Computed values

Task: estimate the r2SCAN+rVV10 result for Ca4Se3S [Pm-3m].
Answer: calculated density 3.56 g/cm3, energy relative to competing phases 12 meV atom⁻¹ and cohesive energy 4.87 eV atom⁻¹